DFT results

Q: What does DFT (PBEsol) give for orthorhombic ordered In0.75Ga0.25P0.25Sb0.75 [Amm2]?
A: The E_form is -0.05 eV per atom.

Q: What does r2SCAN meta-GGA give for rhombohedral ordered Cd0.2Zn0.8Te [R3m]?
A: The E_form is -0.55 eV per atom.

Q: What does DFT (PBEsol) give for YBO2S [Cmc21]?
A: The cell volume per atom is 18.1 Å³ per atom.

Q: What does PET-OMat-S (machine-learned potential) give for tetragonal ordered GaP0.25As0.5Sb0.25 [P-4m2]?
A: The cell volume per atom is 24.5 Å³ per atom.